{"compound": "TaRb3O8", "space_group": "I-42m, tetragonal", "system": "+2.4% uniaxial strain along [100], other dimensions held", "method": "PET-MAD-S 1.6 (machine-learned potential)", "strain energy Es [meV per atom]": 2.360, "uniaxial stress (+ tensile, − compressive) [GPa]": 1.823}
{"compound": "Ge7Si", "space_group": "P3m1, trigonal", "system": "-1.5% uniaxial strain along [11-20]", "method": "PET-OMAD-S (machine-learned potential)", "strain energy Es [meV per atom]": 1.842, "uniaxial stress (+ tensile, − compressive) [GPa]": -1.747}
{"compound": "Na3AgO", "space_group": "Pm-3m", "system": "-0.8% biaxial strain in the (001) plane", "method": "GGA-PBEsol", "theoretical band gap [eV]": 0.28}
{"compound": "ZnLa2P2Te", "space_group": "P-6m2", "method": "PBE0@PBE", "theoretical band gap [eV]": 2.60}
{"compound": "Ga4SeTe5", "space_group": "C2/m", "system": "on the lattice of Sb4SeTe5", "method": "rev-vdW-DF2", "average distance from each atom to its closest neighbor [Å]": 2.860, "mean distance between the gallium site and the 6 closest atoms [Å]": 2.937}
{"compound": "VSn3S4Se4", "space_group": "P-3m1", "method": "LDA", "remark": "doubtful: it includes the strain energy of another functional's geometry", "ΔHf [eV per atom]": -0.47}
{"compound": "TiHfSn2O6", "space_group": "I4mm, tetragonal", "system": "at 8 GPa", "method": "GGA-PBEsol", "unit-cell parameter a [Å]": 5.530, "unit cell dimension c [Å]": 8.155, "density ρ [g/cc]": 7.455, "average distance from each atom to its closest neighbor [Å]": 2.000, "shortest O nearest-neighbour distance [Å]": 1.800, "maximum first-shell bond length around oxygen [Å]": 2.045}
{"compound": "HfSiCSn", "space_group": "P3m1, trigonal", "method": "PET-MAD-S 1.6 (machine-learned potential)", "atomic volume [Å^3/atom]": 18.9}